Relaxed structures from a DFT study of these cases:
- H2 adsorbed on a full inhibitor layer of 1-hexyne (bound by BuCCH → C6H9* + ½ H2; 5.4 per nm²) on bare W(110)
- the reaction C6H9* + H2 → BuCCH + H* at a full inhibitor layer of 1-hexyne (bound by BuCCH → C6H9* + ½ H2; 5.4 per nm²) on bare W(110)

They can include metastable forms and reference structures, such as a clean host or a free molecule. Learned potentials proposed many of the starting structures, and made any amorphous part.

A slab (C48H72W84), relaxed in r2SCAN+rVV10 with the first 42 atoms held:
204
Lattice="12.9382 0 0 -5.9863 11.47 0 0 0 30" pbc="T T F"
W 3.862 0.273 6
W 11.586 0.819 6
W 6.373 1.365 6
W 1.159 1.912 6
W 8.883 2.458 6
W 3.669 3.004 6
W -1.545 3.55 6
W 6.179 4.096 6
W 0.965 4.643 6
W 8.69 5.189 6
W 3.476 5.735 6
W -1.738 6.281 6
W 5.986 6.827 6
W 0.772 7.374 6
W 8.497 7.92 6
W 3.283 8.466 6
W -1.931 9.012 6
W 5.793 9.558 6
W 0.579 10.104 6
W -4.635 10.651 6
W 3.09 11.197 6
W 0 0 8.235
W 7.724 0.546 8.235
W 2.51 1.092 8.235
W 10.235 1.639 8.235
W 5.021 2.185 8.235
W -0.193 2.731 8.235
W 7.531 3.277 8.235
W 2.317 3.823 8.235
W 10.042 4.37 8.235
W 4.828 4.916 8.235
W -0.386 5.462 8.235
W 7.338 6.008 8.235
W 2.124 6.554 8.235
W -3.09 7.101 8.235
W 4.635 7.647 8.235
W -0.579 8.193 8.235
W 7.145 8.739 8.235
W 1.931 9.285 8.235
W -3.283 9.832 8.235
W 4.441 10.378 8.235
W -0.772 10.924 8.235
W 11.593 0.812 10.44
W 1.142 1.914 10.446
W -1.561 3.554 10.446
W 0.973 4.635 10.448
W 3.468 5.746 10.444
W 5.999 6.812 10.441
W 3.304 8.46 10.435
W 5.787 9.566 10.437
W 3.853 0.275 10.464
W 6.37 1.363 10.533
W 8.886 2.453 10.476
W 3.65 2.994 10.497
W 6.17 4.094 10.479
W 8.691 5.189 10.547
W -1.728 6.274 10.477
W 0.784 7.375 10.496
W 8.49 7.927 10.468
W -1.93 9.011 10.539
W 0.576 10.098 10.451
W -4.626 10.663 10.508
W 3.084 11.183 10.483
W 10.225 1.597 12.636
W -0.186 2.74 12.582
W 2.284 3.888 12.625
W 4.797 4.882 12.647
W 2.159 6.546 12.64
W 4.633 7.649 12.581
W 7.121 8.734 12.64
W 12.9 0.003 12.692
W 7.72 0.478 12.733
W 2.521 1.106 12.745
W 4.974 2.156 12.743
W 10.088 4.269 12.744
W -0.368 5.469 12.668
W 7.225 5.993 12.726
W 1.939 9.268 12.679
W 4.504 10.392 12.664
W 7.534 3.268 12.808
W -3.101 7.077 12.793
W -0.568 8.115 12.752
W -3.36 9.788 12.761
W -0.771 10.91 12.757
C 0.681 1.345 14.009
C 8.571 1.765 13.992
C 5.721 3.503 14.011
C -2.055 5.577 13.999
C 8.019 7.309 13.96
C 3.741 9.055 13.955
C 0.224 9.415 14.012
C -2.556 11.071 14.025
C 1.398 2.538 14.159
C 3.059 7.851 14.216
C 4.137 0.768 14.321
C 9.322 2.909 14.304
C 6.401 4.698 14.303
C -1.378 6.765 14.31
C -4.245 8.487 14.306
C 0.964 10.566 14.297
H 2.232 4.284 15.092
C 1.815 3.301 15.395
H 3.033 6.24 15.626
C 2.831 7.317 15.623
H 6.596 9.394 15.643
H -5.271 10.772 15.633
C 9.719 3.248 15.736
C 6.617 5.193 15.733
C 1.392 10.924 15.713
C 4.412 1.19 15.758
H 4.419 2.278 15.803
H 10.813 3.256 15.76
H 6.323 6.247 15.767
C -1.196 7.226 15.751
H -1.396 8.299 15.793
C -4.252 8.883 15.781
H 2.474 10.747 15.761
H 7.272 0.529 15.86
H 2.633 2.786 15.894
H -0.149 4.034 15.891
H 7.692 5.189 15.939
H 1.767 7.424 15.862
H 5.436 0.904 16.008
H 9.423 4.276 15.955
H -0.135 7.119 16.001
H -3.315 9.372 16.049
C 7.51 9.796 16.103
C 0.692 3.545 16.396
H 8.593 7.972 16.383
H 2.418 0.785 16.506
H -3.076 6.451 16.458
H 4.729 7.865 16.493
H 9.482 1.285 16.598
H 0.327 2.569 16.742
H 4.803 4.519 16.687
C 3.66 7.986 16.716
H 3.472 9.065 16.704
H -0.395 10.263 16.726
C 3.461 0.627 16.809
C 9.212 2.321 16.831
H 6.122 3.361 16.767
C 5.89 4.43 16.831
C -2.036 6.507 16.796
H 0.908 9.101 16.765
C 0.692 10.171 16.835
H 8.117 2.357 16.881
H -1.701 5.471 16.904
H -2.402 11.012 16.889
H 1.247 5.434 17.254
H 5.233 10.651 17.434
H 12.405 0.48 17.462
C 1.179 4.389 17.572
C 7.285 9.969 17.598
H 2.203 4.088 17.826
C 6.175 10.972 17.888
H 3.66 2.371 18.038
H -2.189 8.293 17.972
H 7.041 8.997 18.045
H 10.899 2.625 18.113
H 3.573 6.345 18.101
C -1.965 7.232 18.136
C 3.344 7.417 18.093
H -4.722 10.296 18.072
H 6.934 0.313 18.226
C 3.724 1.284 18.159
C 9.81 2.724 18.174
C 6.284 4.962 18.203
H 6.11 6.045 18.23
C 1.124 10.701 18.194
H 9.612 3.789 18.342
H 7.366 4.828 18.332
H 2.263 7.494 18.271
H 2.209 10.579 18.294
H 4.76 1.082 18.457
H -0.934 7.199 18.509
H -0.718 4.58 18.616
C 0.311 4.281 18.818
H 8.988 6.712 18.827
H 1.736 1.037 18.986
H 6.008 11.1 18.961
H 5.174 8.052 19.072
H 9.505 0.854 19.228
H 0.288 3.252 19.187
C -2.917 6.676 19.185
C 4.094 8.113 19.22
C 2.776 0.841 19.262
H 4.469 4.437 19.273
H 3.833 9.173 19.27
H -0.667 10.151 19.284
C 9.292 1.918 19.355
H 5.74 3.22 19.373
C 5.55 4.296 19.358
H -2.686 5.636 19.426
H 0.626 8.957 19.384
C 0.417 10.03 19.362
H 8.209 2.028 19.463
H -3.118 11.24 19.46
H 0.691 4.916 19.621
H -2.867 7.249 20.113
H 2.98 1.37 20.196
H 3.864 7.666 20.19
H 9.754 2.242 20.29
H 5.864 4.705 20.32
H 0.734 10.452 20.318

A slab (C48H74W84), relaxed in r2SCAN+rVV10 with the first 42 atoms held:
206
Lattice="12.9382 0 0 -5.9863 11.47 0 0 0 30" pbc="T T F"
W 3.862 0.273 6
W 11.586 0.819 6
W 6.373 1.365 6
W 1.159 1.912 6
W 8.883 2.458 6
W 3.669 3.004 6
W -1.545 3.55 6
W 6.179 4.096 6
W 0.965 4.643 6
W 8.69 5.189 6
W 3.476 5.735 6
W -1.738 6.281 6
W 5.986 6.827 6
W 0.772 7.374 6
W 8.497 7.92 6
W 3.283 8.466 6
W -1.931 9.012 6
W 5.793 9.558 6
W 0.579 10.104 6
W -4.635 10.651 6
W 3.09 11.197 6
W 0 0 8.235
W 7.724 0.546 8.235
W 2.51 1.092 8.235
W 10.235 1.639 8.235
W 5.021 2.185 8.235
W -0.193 2.731 8.235
W 7.531 3.277 8.235
W 2.317 3.823 8.235
W 10.042 4.37 8.235
W 4.828 4.916 8.235
W -0.386 5.462 8.235
W 7.338 6.008 8.235
W 2.124 6.554 8.235
W -3.09 7.101 8.235
W 4.635 7.647 8.235
W -0.579 8.193 8.235
W 7.145 8.739 8.235
W 1.931 9.285 8.235
W -3.283 9.832 8.235
W 4.441 10.378 8.235
W -0.772 10.924 8.235
W 11.595 0.812 10.447
W 1.145 1.917 10.44
W -1.563 3.557 10.448
W 0.972 4.636 10.448
W 3.467 5.746 10.439
W 6 6.814 10.441
W 3.304 8.462 10.436
W 5.78 9.561 10.438
W 3.856 0.274 10.462
W 6.371 1.363 10.531
W 8.882 2.455 10.471
W 3.651 2.994 10.491
W 6.165 4.095 10.469
W 8.69 5.188 10.547
W -1.728 6.274 10.474
W 0.783 7.373 10.496
W 8.49 7.926 10.466
W -1.93 9.012 10.54
W 0.58 10.095 10.451
W -4.626 10.663 10.513
W 3.089 11.178 10.502
W -0.18 2.739 12.585
W 2.288 3.89 12.62
W 4.794 4.878 12.634
W 2.155 6.54 12.64
W 4.619 7.653 12.574
W -0.003 0.014 12.676
W 7.714 0.483 12.728
W 2.521 1.117 12.742
W 10.232 1.623 12.658
W 4.977 2.156 12.735
W 10.077 4.271 12.742
W -0.371 5.469 12.669
W 7.225 5.982 12.721
W -0.564 8.11 12.75
W 7.129 8.703 12.654
W 1.95 9.26 12.686
W 4.486 10.42 12.744
W 7.531 3.268 12.79
W -3.09 7.076 12.79
W -3.346 9.786 12.755
W -0.766 10.905 12.758
H 6.19 10.091 13.691
H 10.663 0.276 13.992
C 0.696 1.36 14.005
C 8.516 1.787 14
C 5.716 3.506 14.005
C -2.056 5.579 14.001
C 8.033 7.285 13.963
C 3.716 9.012 13.969
C 0.227 9.411 14.011
C -2.553 11.07 14.021
C 1.412 2.552 14.167
C 3.048 7.809 14.237
C 4.143 0.765 14.315
C 9.291 2.91 14.315
C 6.394 4.701 14.299
C -1.374 6.762 14.315
C -4.231 8.467 14.299
C 0.967 10.562 14.295
H 2.23 4.288 15.125
C 1.822 3.3 15.414
H 3.072 6.202 15.65
C 2.84 7.273 15.646
C 4.423 1.188 15.75
C 9.693 3.253 15.743
C 6.605 5.197 15.729
H 6.617 9.316 15.733
H -5.285 10.726 15.663
C 1.401 10.919 15.71
H 4.426 2.276 15.794
H 10.787 3.279 15.759
H 6.299 6.248 15.762
C -1.184 7.219 15.756
H -1.389 8.291 15.805
C -4.217 8.86 15.776
H 2.484 10.746 15.754
H 7.277 0.523 15.86
H 2.642 2.782 15.906
H -0.15 4.006 15.916
H 7.68 5.207 15.934
H 1.775 7.35 15.889
H 5.449 0.905 15.995
H 9.383 4.275 15.969
H -0.121 7.118 15.998
H -3.283 9.367 16.02
C 7.539 9.749 16.144
C 0.695 3.518 16.416
H 8.663 7.946 16.377
H 2.434 0.78 16.511
H -3.053 6.421 16.471
H 4.726 7.866 16.512
H 9.483 1.28 16.591
H 4.801 4.506 16.692
C 3.655 7.968 16.734
H 3.445 9.043 16.715
H -0.379 10.249 16.73
C 3.48 0.623 16.807
C 9.208 2.312 16.836
H 0.337 2.536 16.751
H 6.13 3.36 16.763
C 5.889 4.427 16.829
C -2.012 6.49 16.805
H 0.927 9.09 16.757
C 0.709 10.159 16.832
H 8.113 2.339 16.899
H -1.666 5.457 16.911
H -2.381 11.008 16.887
H 1.246 5.401 17.293
H 5.311 10.588 17.546
H 12.473 0.427 17.554
C 1.174 4.353 17.603
C 7.373 9.923 17.646
H 2.196 4.048 17.862
H 3.69 2.369 18.031
H -2.174 8.275 17.981
C 6.263 10.913 17.977
H 10.907 2.612 18.104
H 3.593 6.331 18.124
C -1.946 7.215 18.145
C 3.352 7.401 18.115
H 7.158 8.949 18.103
H -4.621 10.261 18.083
H 6.953 0.297 18.227
C 3.753 1.282 18.154
C 9.818 2.709 18.175
C 6.286 4.962 18.201
H 6.106 6.043 18.227
C 1.146 10.686 18.191
H 7.368 4.834 18.325
H 2.271 7.466 18.297
H 2.232 10.568 18.285
H 4.792 1.08 18.443
H 9.621 3.773 18.35
H -0.915 7.186 18.519
H -0.728 4.548 18.637
C 0.298 4.238 18.842
H 9.009 6.686 18.832
H 1.772 1.034 18.998
H 5.18 8.064 19.078
H 6.125 11.03 19.054
H 9.529 0.835 19.227
H 0.264 3.206 19.201
C -2.897 6.656 19.193
C 4.1 8.108 19.236
C 2.815 0.845 19.268
H 4.478 4.422 19.275
H 3.822 9.164 19.289
H -0.636 10.127 19.289
C 9.312 1.898 19.358
H 5.76 3.217 19.377
C 5.56 4.292 19.358
H -2.662 5.617 19.436
H 0.661 8.938 19.38
C 0.449 10.01 19.361
H 8.23 2.003 19.474
H -3.073 11.246 19.474
H 0.678 4.862 19.654
H -2.851 7.231 20.12
H 3.024 1.382 20.195
H 3.885 7.657 20.207
H 9.78 2.221 20.29
H 5.873 4.707 20.319
H 0.769 10.43 20.317

A slab (C48H74W84), relaxed in r2SCAN+rVV10 with the first 42 atoms held:
206
Lattice="12.9382 0 0 -5.9863 11.47 0 0 0 30" pbc="T T F"
W 3.862 0.273 6
W 11.586 0.819 6
W 6.373 1.365 6
W 1.159 1.912 6
W 8.883 2.458 6
W 3.669 3.004 6
W -1.545 3.55 6
W 6.179 4.096 6
W 0.965 4.643 6
W 8.69 5.189 6
W 3.476 5.735 6
W -1.738 6.281 6
W 5.986 6.827 6
W 0.772 7.374 6
W 8.497 7.92 6
W 3.283 8.466 6
W -1.931 9.012 6
W 5.793 9.558 6
W 0.579 10.104 6
W -4.635 10.651 6
W 3.09 11.197 6
W 0 0 8.235
W 7.724 0.546 8.235
W 2.51 1.092 8.235
W 10.235 1.639 8.235
W 5.021 2.185 8.235
W -0.193 2.731 8.235
W 7.531 3.277 8.235
W 2.317 3.823 8.235
W 10.042 4.37 8.235
W 4.828 4.916 8.235
W -0.386 5.462 8.235
W 7.338 6.008 8.235
W 2.124 6.554 8.235
W -3.09 7.101 8.235
W 4.635 7.647 8.235
W -0.579 8.193 8.235
W 7.145 8.739 8.235
W 1.931 9.285 8.235
W -3.283 9.832 8.235
W 4.441 10.378 8.235
W -0.772 10.924 8.235
W 11.593 0.813 10.44
W 1.142 1.913 10.445
W -1.56 3.555 10.446
W 0.973 4.634 10.448
W 3.468 5.747 10.444
W 5.998 6.812 10.444
W 3.304 8.46 10.435
W 5.788 9.565 10.438
W 0.576 10.098 10.449
W 3.853 0.275 10.463
W 6.369 1.364 10.532
W 8.886 2.454 10.477
W 3.65 2.994 10.497
W 6.17 4.095 10.479
W 8.69 5.189 10.549
W -1.728 6.274 10.477
W 0.784 7.375 10.495
W 8.489 7.926 10.469
W -1.93 9.01 10.539
W -4.626 10.663 10.507
W 3.084 11.183 10.482
W 10.226 1.599 12.637
W -0.184 2.738 12.581
W 2.284 3.885 12.625
W 4.794 4.882 12.649
W 2.159 6.544 12.64
W 4.631 7.648 12.584
W 7.123 8.735 12.647
W 12.902 -0.001 12.687
W 7.721 0.48 12.73
W 2.524 1.108 12.744
W 4.976 2.157 12.742
W 10.092 4.268 12.744
W -0.365 5.469 12.667
W 7.223 5.993 12.733
W 1.938 9.27 12.676
W 4.505 10.392 12.66
W 7.531 3.27 12.807
W -3.1 7.076 12.794
W -0.569 8.115 12.752
W -3.36 9.791 12.76
W -0.77 10.912 12.756
C 0.684 1.336 14.005
C 8.569 1.765 13.99
C 5.721 3.502 14.014
C -2.053 5.577 13.999
C 8.02 7.309 13.963
C 3.739 9.059 13.953
C 0.225 9.414 14.012
C -2.554 11.071 14.024
C 1.396 2.533 14.163
C 3.054 7.858 14.213
C 4.138 0.768 14.321
C 9.301 2.922 14.303
C 6.388 4.703 14.312
C -1.372 6.761 14.312
C -4.235 8.486 14.304
C 0.964 10.566 14.294
H 2.176 4.279 15.139
C 1.786 3.281 15.416
H 11.308 0.59 15.548
H 2.964 6.254 15.632
C 2.796 7.337 15.618
C 9.651 3.284 15.739
C 6.588 5.198 15.746
C 1.39 10.935 15.707
H 7.26 0.54 15.844
C 4.412 1.198 15.754
H 4.394 2.287 15.793
H 10.727 3.112 15.849
H 6.418 6.278 15.754
C -1.168 7.215 15.752
H 1.733 7.478 15.84
H -1.377 8.284 15.805
C -4.177 8.85 15.783
H 6.648 9.317 15.817
H -5.25 10.723 15.848
H 2.474 10.768 15.755
H 2.613 2.776 15.912
H -0.21 3.926 15.904
H 9.519 4.358 15.873
H 5.443 0.937 16.001
H 7.644 5.069 16.009
H -0.101 7.118 15.978
H -3.243 9.364 16.008
H 11.02 0.624 16.236
C 7.585 9.706 16.242
C 0.646 3.464 16.41
H 8.741 7.919 16.36
H 2.432 0.762 16.521
H -3.017 6.406 16.511
H 4.689 7.813 16.542
H 4.66 4.715 16.592
H 9.072 1.457 16.73
H 0.315 2.469 16.739
C 3.621 7.988 16.725
H 3.485 9.075 16.69
H -0.391 10.271 16.726
C 3.48 0.624 16.816
C 8.918 2.534 16.84
H 7.837 2.702 16.757
H 5.866 3.46 16.813
C 5.722 4.545 16.816
C -1.97 6.483 16.82
H 0.922 9.12 16.782
C 0.696 10.189 16.836
H -1.613 5.454 16.924
H -2.363 11.011 16.903
H 1.118 5.363 17.301
C 1.089 4.31 17.602
C 7.497 9.719 17.765
H 2.122 4.045 17.86
H 5.456 10.431 17.915
H 12.652 0.236 18.001
H 3.626 2.378 18.037
H -2.108 8.279 17.979
H 3.406 6.369 18.114
C 3.225 7.449 18.094
H 7.284 8.701 18.115
H 6.914 0.354 18.2
C 3.742 1.295 18.159
C 9.419 2.995 18.203
C 6.066 5.104 18.193
H 5.924 6.191 18.18
C -1.877 7.221 18.152
H 2.141 7.571 18.223
H -4.46 9.979 18.178
C 1.123 10.746 18.187
H 10.494 2.789 18.267
H 9.319 4.085 18.262
H 2.21 10.644 18.286
C 6.446 10.679 18.304
H 4.792 1.141 18.435
H 7.135 4.944 18.378
H -0.838 7.197 18.505
H -0.822 4.407 18.628
C 0.216 4.144 18.837
H 9.095 6.689 18.886
H 1.787 0.957 19.03
H 5.034 8.037 19.143
H 0.229 3.107 19.185
H 4.189 4.634 19.186
C -2.805 6.68 19.23
C 2.84 0.814 19.284
H 7.63 2.522 19.334
C 5.263 4.491 19.332
C 3.949 8.117 19.253
H 3.707 9.18 19.309
H -0.657 10.18 19.285
H 8.873 1.273 19.404
C 8.709 2.353 19.385
H 5.44 3.416 19.404
H 0.661 9.018 19.415
C 0.429 10.085 19.368
H 6.397 10.649 19.395
H -2.554 5.652 19.5
H -2.998 11.22 19.485
H 0.561 4.777 19.657
H -2.751 7.282 20.139
H 3.038 1.357 20.211
H 3.676 7.662 20.208
H 9.065 2.761 20.333
H 5.529 4.939 20.292
H 0.734 10.534 20.315

A slab (C48H72W84), relaxed in r2SCAN+rVV10 with the first 42 atoms held:
204
Lattice="12.9382 0 0 -5.9863 11.47 0 0 0 30" pbc="T T F"
W 3.862 0.273 6
W 11.586 0.819 6
W 6.373 1.365 6
W 1.159 1.912 6
W 8.883 2.458 6
W 3.669 3.004 6
W -1.545 3.55 6
W 6.179 4.096 6
W 0.965 4.643 6
W 8.69 5.189 6
W 3.476 5.735 6
W -1.738 6.281 6
W 5.986 6.827 6
W 0.772 7.374 6
W 8.497 7.92 6
W 3.283 8.466 6
W -1.931 9.012 6
W 5.793 9.558 6
W 0.579 10.104 6
W -4.635 10.651 6
W 3.09 11.197 6
W 0 0 8.235
W 7.724 0.546 8.235
W 2.51 1.092 8.235
W 10.235 1.639 8.235
W 5.021 2.185 8.235
W -0.193 2.731 8.235
W 7.531 3.277 8.235
W 2.317 3.823 8.235
W 10.042 4.37 8.235
W 4.828 4.916 8.235
W -0.386 5.462 8.235
W 7.338 6.008 8.235
W 2.124 6.554 8.235
W -3.09 7.101 8.235
W 4.635 7.647 8.235
W -0.579 8.193 8.235
W 7.145 8.739 8.235
W 1.931 9.285 8.235
W -3.283 9.832 8.235
W 4.441 10.378 8.235
W -0.772 10.924 8.235
W 11.592 0.813 10.441
W 1.142 1.913 10.444
W -1.559 3.555 10.448
W 0.974 4.636 10.447
W 3.468 5.746 10.443
W 5.998 6.81 10.442
W 3.303 8.459 10.435
W 5.786 9.566 10.437
W 3.854 0.274 10.464
W 6.37 1.362 10.532
W 8.887 2.454 10.476
W 3.652 2.992 10.494
W 6.171 4.093 10.477
W 8.69 5.19 10.549
W -1.728 6.276 10.477
W 0.785 7.376 10.496
W 8.489 7.928 10.467
W -1.931 9.011 10.539
W 0.577 10.098 10.451
W -4.628 10.664 10.508
W 3.084 11.183 10.484
W 10.228 1.601 12.638
W -0.182 2.745 12.583
W 2.286 3.881 12.617
W 4.789 4.879 12.649
W 2.16 6.537 12.644
W 4.632 7.647 12.581
W 7.121 8.734 12.64
W 12.898 0.003 12.688
W 7.722 0.48 12.731
W 2.515 1.112 12.747
W 4.975 2.153 12.74
W 10.092 4.273 12.742
W -0.364 5.475 12.67
W 7.219 5.991 12.73
W 1.939 9.267 12.679
W 4.504 10.39 12.664
W 7.533 3.267 12.805
W -3.102 7.078 12.791
W -0.568 8.119 12.752
W -3.359 9.791 12.762
W -0.769 10.908 12.759
C 0.683 1.356 13.991
C 8.573 1.765 13.991
C 5.72 3.496 14.011
C -2.06 5.586 13.999
C 8.017 7.307 13.959
C 3.738 9.052 13.953
C 0.228 9.417 14.019
C -2.557 11.072 14.024
C 1.404 2.548 14.186
C 3.059 7.845 14.212
C 4.133 0.769 14.32
C 9.309 2.922 14.298
C 6.392 4.694 14.307
C -1.384 6.772 14.311
C -4.245 8.484 14.304
C 0.972 10.566 14.3
H 2.659 3.816 15.395
C 1.777 3.168 15.522
H 0.449 4.848 15.512
H 3.024 6.22 15.609
C 2.838 7.302 15.617
H 6.593 9.409 15.629
H -5.257 10.772 15.596
C 9.68 3.29 15.727
C 6.599 5.177 15.743
C -1.195 7.249 15.747
H 2.523 10.806 15.709
C 1.434 10.937 15.704
C 4.401 1.201 15.756
H 4.215 2.272 15.834
H 10.77 3.211 15.792
H 6.39 6.251 15.769
H -1.431 8.315 15.786
C -4.259 8.879 15.78
H 7.274 0.536 15.858
H 9.47 4.349 15.883
H 1.78 7.418 15.873
H 5.47 1.089 15.954
H 7.663 5.084 15.988
H -0.127 7.186 15.98
H -3.322 9.362 16.056
C 7.511 9.808 16.085
H 2.077 2.371 16.205
H -0.246 3.397 16.219
C 0.67 3.996 16.164
H 8.574 7.969 16.382
H -3.034 6.434 16.532
H 4.755 7.818 16.466
H 2.534 0.521 16.625
H 4.704 4.621 16.611
H 9.317 1.412 16.727
C 3.692 7.967 16.695
H 3.528 9.049 16.662
C 3.611 0.461 16.829
H 7.962 2.531 16.792
C 9.057 2.47 16.844
H 5.946 3.394 16.775
C 5.775 4.475 16.813
C -1.98 6.513 16.823
H 1.048 9.096 16.767
H -0.271 10.238 16.827
H -2.137 10.863 16.804
H -1.617 5.484 16.922
C 0.82 10.162 16.858
H 12.505 0.569 17.398
H 5.269 10.8 17.357
H 2.104 4.822 17.532
C 1.066 4.475 17.561
C 7.28 10.018 17.574
H 0.466 5.348 17.838
C 6.216 11.08 17.829
H -2.256 8.264 18.03
H 6.987 9.069 18.037
H 3.603 6.362 18.116
C 3.371 7.431 18.083
H -4.718 10.31 18.05
H 7.122 0.301 18.237
C 3.93 1.03 18.206
H 3.707 2.103 18.207
H 10.634 2.892 18.232
C 9.541 2.986 18.194
C 6.121 5.005 18.199
H 5.971 6.091 18.212
C -1.864 7.246 18.154
H 2.431 10.604 18.204
C 1.338 10.695 18.187
H 9.333 4.059 18.254
H 2.29 7.505 18.252
H 5.01 0.953 18.374
H 1.438 2.483 18.35
H 7.191 4.848 18.379
H -0.802 7.367 18.405
C 0.912 3.398 18.629
H -0.14 3.139 18.769
H 6.032 11.229 18.896
H 9.286 6.439 19.075
H 5.196 8.074 19.068
H 4.244 4.478 19.16
C 4.114 8.148 19.202
H 3.862 9.21 19.225
C 3.188 0.352 19.349
H 2.11 0.504 19.27
C 5.319 4.358 19.32
C -2.588 6.555 19.3
H 9.176 1.216 19.396
C 8.927 2.28 19.393
H 7.837 2.365 19.381
H 5.521 3.286 19.377
H 0.988 8.94 19.416
C 0.741 10.005 19.403
H -0.349 10.088 19.402
H -2.619 10.743 19.352
H -2.177 5.559 19.48
H 1.307 3.724 19.593
H -2.504 7.125 20.227
H 3.869 7.724 20.178
H 3.507 0.746 20.317
H 9.282 2.71 20.332
H 5.563 4.797 20.29
H 1.109 10.442 20.333

A slab (C42H64W84), relaxed in r2SCAN+rVV10 with the first 42 atoms held:
190
Lattice="12.9382 0 0 -5.9863 11.47 0 0 0 30" pbc="T T F"
W 3.862 0.273 6
W 11.586 0.819 6
W 6.373 1.365 6
W 1.159 1.912 6
W 8.883 2.458 6
W 3.669 3.004 6
W -1.545 3.55 6
W 6.179 4.096 6
W 0.965 4.643 6
W 8.69 5.189 6
W 3.476 5.735 6
W -1.738 6.281 6
W 5.986 6.827 6
W 0.772 7.374 6
W 8.497 7.92 6
W 3.283 8.466 6
W -1.931 9.012 6
W 5.793 9.558 6
W 0.579 10.104 6
W -4.635 10.651 6
W 3.09 11.197 6
W 0 0 8.235
W 7.724 0.546 8.235
W 2.51 1.092 8.235
W 10.235 1.639 8.235
W 5.021 2.185 8.235
W -0.193 2.731 8.235
W 7.531 3.277 8.235
W 2.317 3.823 8.235
W 10.042 4.37 8.235
W 4.828 4.916 8.235
W -0.386 5.462 8.235
W 7.338 6.008 8.235
W 2.124 6.554 8.235
W -3.09 7.101 8.235
W 4.635 7.647 8.235
W -0.579 8.193 8.235
W 7.145 8.739 8.235
W 1.931 9.285 8.235
W -3.283 9.832 8.235
W 4.441 10.378 8.235
W -0.772 10.924 8.235
W 1.14 1.92 10.45
W 6.172 4.101 10.444
W 0.973 4.632 10.439
W 6.008 6.818 10.442
W 3.309 8.456 10.436
W 5.786 9.567 10.449
W 3.85 0.269 10.459
W 11.583 0.821 10.455
W 6.359 1.356 10.504
W 8.878 2.461 10.484
W 3.655 2.981 10.486
W -1.565 3.562 10.453
W 8.697 5.199 10.53
W 3.485 5.733 10.469
W -1.73 6.284 10.481
W 0.789 7.371 10.497
W 8.491 7.934 10.475
W -1.932 9.012 10.544
W 0.582 10.096 10.45
W -4.629 10.664 10.513
W 3.083 11.184 10.488
W 5.015 2.225 12.641
W -0.179 2.759 12.589
W 4.8 4.883 12.637
W 4.646 7.63 12.599
W 7.134 8.743 12.647
W 12.91 0.006 12.695
W 7.714 0.503 12.736
W 2.521 1.134 12.742
W 10.216 1.609 12.672
W 7.498 3.252 12.696
W 2.313 3.86 12.662
W -0.376 5.468 12.662
W 7.24 5.96 12.686
W 2.155 6.55 12.66
W 1.951 9.261 12.683
W 4.509 10.401 12.673
W -0.761 10.938 12.731
W 10.045 4.288 12.762
W -3.11 7.088 12.806
W -0.569 8.139 12.753
W -3.346 9.813 12.78
H 3.206 5.001 13.846
C 0.704 1.369 13.967
C 8.513 1.855 13.978
C -2.06 5.594 13.995
C 7.995 7.274 13.978
C 3.753 9.052 13.952
C 0.23 9.443 14.003
C -2.52 11.122 14.03
C 4.191 0.833 14.234
C 3.07 7.849 14.227
C 1.393 2.566 14.25
C 9.203 3.033 14.321
C -1.382 6.781 14.304
C -4.261 8.462 14.308
C 0.987 10.584 14.295
H 0.946 5.07 15.384
H -5.198 10.814 15.526
C 4.552 1.422 15.589
H 4.41 2.509 15.56
H 3.07 6.232 15.636
C 2.89 7.313 15.643
C 1.572 3.044 15.688
C -1.193 7.26 15.74
H 6.627 9.478 15.698
H 2.531 10.789 15.722
C 1.441 10.921 15.71
H 5.621 1.283 15.764
C 9.383 3.481 15.764
H 9.096 4.535 15.813
H -1.397 8.331 15.768
C -4.233 8.909 15.77
H 7.285 0.516 15.89
H 2.616 3.319 15.86
H -0.35 3.998 15.878
H 1.842 7.433 15.937
H 10.455 3.456 15.991
H -0.129 7.166 15.982
H -3.275 9.374 16.012
C 0.705 4.24 16.06
C 7.576 9.883 16.079
H 1.336 2.213 16.358
H 4.841 7.851 16.374
H 8.584 8.022 16.402
H 2.7 0.79 16.504
H -3.066 6.5 16.49
H 7.558 2.674 16.582
C 3.794 7.967 16.682
H 3.602 9.046 16.703
C 3.765 0.82 16.752
C 8.626 2.708 16.834
C -2.02 6.556 16.806
H 1.091 9.066 16.759
H -0.28 10.145 16.752
C 0.811 10.12 16.839
H 8.978 1.671 16.872
H -1.69 5.52 16.927
H -1.923 11.244 16.883
H 12.51 0.673 17.293
H 5.366 10.824 17.433
C 0.912 4.668 17.511
C 7.434 10.192 17.561
H 1.985 4.794 17.696
H 0.466 5.657 17.659
C 6.32 11.202 17.814
H 3.649 2.623 17.913
H -4.553 10.578 17.945
C 3.989 1.588 18.047
H 3.848 6.31 18.047
H -2.253 8.333 17.987
H 8.442 4.405 18.129
C -1.916 7.299 18.133
C 3.588 7.374 18.069
H 7.234 9.267 18.115
H 5.065 1.647 18.245
C 8.811 3.376 18.192
C 1.236 10.668 18.194
H 6.919 0.248 18.259
H -0.744 3.544 18.342
H 2.521 7.418 18.322
H 2.332 10.672 18.252
H 9.885 3.456 18.401
H -0.861 7.37 18.424
H 0.806 2.72 18.481
C 0.323 3.698 18.527
H 5.47 8.013 18.931
H 6.198 11.422 18.878
H 9.159 6.619 19.006
H 2.2 0.941 19.089
C 4.4 8.081 19.144
C 3.281 0.966 19.242
H 7.048 2.586 19.18
H 4.143 9.142 19.195
C 8.127 2.656 19.344
C -2.716 6.656 19.257
H -0.433 9.876 19.327
H -2.385 5.631 19.439
H 1.005 8.859 19.37
C 0.659 9.896 19.371
H -2.373 11.407 19.403
H 8.511 1.64 19.458
H 0.435 4.071 19.547
H 4.227 7.646 20.13
H 3.474 1.527 20.158
H -2.612 7.214 20.19
H 8.284 3.181 20.289
H 0.948 10.343 20.324
